First-principles data

Within r2SCAN+rVV10, the band of the Hf-O stretch of OH bonded to Hf (mixed with the bend of OH bonded to Hf; the 2nd highest in wavenumber of 3 such; one mode per cell) at the reacting site before the step Hf-O-H* + HfCl4 → Hf-O-HfCl3* + HCl (earlier: HfCl4 binds at O-H and loses Cl as HCl, then H2O replaces the grafted group's Cl with OH, releasing HCl (three times)) on α-cristobalite SiO2(101) with 4.9 single silanols per nm² (1.6 nm² cell) is found to have a mean bond length ⟨r⟩ of the stretching bonds of 1.984 Å and a longitudinal interatomic force constant (Cartesian IFC) of the bond of 17.5 eV/Å².
the antipolar Pbca phase of HfO2 with Nd substituted on 6.25% of the cation sites and 1.56% of the O sites vacant for charge compensation (stress-free, Hf30Nd2O63 SQS supercell, one configuration) was studied in r2SCAN+rVV10 (remark: not checked against measurements; 4f levels left out), where its calculated energy band gap (counting any defect levels) equals 4.55 eV.
Within transition-state theory on r2SCAN+rVV10 (no better than guessing on published processes), the initial uptake of tetrakis(dimethylamido)hafnium after the inhibitor 3-hexyne (100 Pa; a layer with a one-molecule gap in each cell wherever it stays) on bare W(110) against β-Si3N4(0001) with OH and NH densities of 6.0 and 6.0 nm⁻² (gas-phase precursor at a pressure of 10 Pa) (remark: this method missed its lab check on sticking probabilities; first steps on ideal surfaces, not a film's selectivity; the slab has a lower form; this approach missed its lab check on selectivity; uptake on W(110) is rough) is found to have a decades of uptake selectivity, W(110) over hydroxylated Si3N4, at 150 °C of -7.4, a decades of uptake selectivity, W(110) over hydroxylated Si3N4, at 250 °C of -8.1 and a decades of uptake selectivity, W(110) over hydroxylated Si3N4, at 350 °C of -8.4.
Within PBEsol, the band of the bend of SiH bonded to three Si (mixed with the twist of SiH2 bonded to C and Si; 5 modes per cell) at the reacting site before the step SiH2CH3* → SiH* + CH4(g) (at two bonded surface atoms (Si-SiH2CH3 and Si-H)) on otherwise H-covered Si(110) (1.3 nm² cell) is found to have an intensity-weighted band centre (harmonic) of 590 cm^-1.
HfAs2 (space group #62) (r²SCAN geometry, b < a < c setting) was studied in r2SCAN + spin-orbit coupling, where its vF (Fermi-surface average) equals 4.70 ×10⁵ m/s.
Within r2SCAN-D4//ωB97X-D3(BJ), the gas-phase abstraction pathway from RhCl(PF3)2 + CH3 to Rh(PF3)2 + CH3Cl (remark: the same calculation in ωB97M-V missed its lab check on transition metals' reaction enthalpies) is found to have a ΔH of reaction at 298 K of 37.7 kJ mol⁻¹.
Within r2SCAN+rVV10, the band of the Hf-O stretch of OH bonded to two Hf (mixed with the skeletal bend at Hf bonded to two Cl and four O; one mode per cell) at the reacting site after the step O-HfCl3* + H2O → O-HfCl2(OH)* + HCl (earlier: HfCl4 binds at O-H and loses Cl as HCl) on hydroxylated (-111) surface of monoclinic HfO2 with 2.3 terminal OH/nm² and 2.3 bridging OH/nm² (cell area 1.3 nm²) (remark: the product may have lower forms; less sure, as it couples to atoms that were held) is found to have a weight of the assigned motion in the band of 44 %.
An In atom (bonded to 6 O at 2.07 to 2.48 Å) in In-Ga-Zn oxide (amorphous, 2:3:1 metal atomic ratio) (quenched sample no. 2, free of defects) was studied in r2SCAN (remark: such values missed their lab check, which had only other elements; a learned potential made the glass; the sign means little, as η is near 1), where its indium-115 quadrupolar coupling C_Q equals 225 MHz and its EFG tensor asymmetry equals 0.98.